Simulation summary

[DFT-LDA] ZrWS3Se (P3m1): volume = 19 Å³/atom
[DFT (PBE)] Cs3KRb2Cl3Br3 (Cmm2), +2.4% biaxial strain in the (010) plane: energy relative to the unstrained cell = 2.708 meV/atom, mean in-plane stress, positive in tension = 0.509 GPa
[DFT-LDA] ReMoS2Se2 (P-6m2): volume = 18 Å³/atom
[SevenNet-l3i5 (machine-learned potential)] VZr2HfN2 (Amm2) (remark: without LO-TO splitting): top optical phonon = 590 cm-1